[PBEsol ΔSCF on r²SCAN+rVV10 geometries] dried amorphous SiO2, with strained, exposed Si and 1.4 free OH per nm², C atom (bonded to 3 H and Si; one of 3 alike) of intact adsorbed SiMe3(OMe), coverage 0.69 per nm² (remark: not checked against measurements; one small patch, and a learned potential made the glass; the surface is metastable, as it has a lower form): core-level C 1s binding-energy shift (relative to C bonded to 3 H and Si in gaseous SiMe3(OMe)) = 0.83 eV